* B for Ge in plane 1 (site 5, with 4 Ti and 2 Ge as neighbours) at a contact of amorphous Ti0.50(Si,Ge)0.50 on Si0.5Ge0.5, wide sample 9: a tunnelling model on HSE06+SOC log base 10 of the area-specific contact resistance in Ω cm² -9.05
* gallium impurity occupying silicon site 10, surrounded by 5 Pt, in an amorphous Pt0.50Si0.50 contact layer on silicon (sample 3): a tunnelling model on r2SCAN (VASP, relaxed, datasets: semicore, force limit: 0.015) log base 10 of the area-specific contact resistance in Ω cm² -9.24
* boron impurity occupying silicon site 1 in plane 2, surrounded by 4 Si, at an amorphous Hf0.50Si0.50 contact on silicon (sample 1): a tunnelling model on r2SCAN (VASP, relaxed, spin orbit: False) log base 10 of the area-specific contact resistance in Ω cm² -9.16
* a-Ti0.50Si0.50/Si contact sample #6 with Si-site Al in the film (site #1, neighbors 2 × Ti, 4 × Si): a tunnelling model on r2SCAN (VASP, relaxed) log base 10 of the area-specific contact resistance in Ω cm² -8.82
* substitutional P on Si site 1 (2 Ti, 1 Ge and 3 Si neighbors) in plane 1 of the amorphous Ti0.50(Si,Ge)0.50/Si0.5Ge0.5 interface (sample 4): a tunnelling model on r2SCAN (VASP, relaxed) log base 10 of the area-specific contact resistance in Ω cm² -9.09
* boron impurity occupying silicon site 4 in plane 5, surrounded by 4 Si, at an amorphous Ti0.50Si0.50 contact on silicon (sample 1): a tunnelling model on r2SCAN (VASP, relaxed) log base 10 of the area-specific contact resistance in Ω cm² -9.33
* indium impurity occupying silicon site 1 in plane 3, surrounded by 4 Si, at an amorphous Ti0.33Si0.67 contact on silicon (sample 2): a tunnelling model on r2SCAN (VASP, relaxed) log base 10 of the area-specific contact resistance in Ω cm² -9.26
* phosphorus replacing silicon at site 4 (surrounded by 1 Ni and 4 Si) in atomic plane 2 of sample 2 of an amorphous Ni0.50Si0.50 contact on silicon: a tunnelling model on r2SCAN (VASP, relaxed) log base 10 of the area-specific contact resistance in Ω cm² -9.31
* tin replacing silicon at site 4 (surrounded by 2 Ti and 4 Si) in atomic plane 2 of sample 9 of an amorphous Ti0.50Si0.50 contact on silicon: a tunnelling model on r2SCAN (VASP, relaxed) log base 10 of the area-specific contact resistance in Ω cm² -9.26
* gallium impurity occupying silicon site 3 in plane 2, surrounded by 4 Si, at an amorphous Ti0.33Si0.67 contact on silicon (sample 1): a tunnelling model on r2SCAN (VASP, unrelaxed) log base 10 of the area-specific contact resistance in Ω cm² -9.21
* Si-site Se at the junction of amorphous Ti0.50(Si,Ge)0.50 with Si0.5Ge0.5 (sample no. 14, layer 4, site no. 1, local environment: 2 Ge, 2 Si): a tunnelling model on r2SCAN (VASP, unrelaxed) log base 10 of the area-specific contact resistance in Ω cm² -9.47
* sulfur replacing silicon at site 3 (surrounded by 6 Ti and 2 Si) in atomic plane 1 of sample 11 of an amorphous Ti0.50Si0.50 contact on silicon: a tunnelling model on r2SCAN (VASP, relaxed) log base 10 of the area-specific contact resistance in Ω cm² -9.10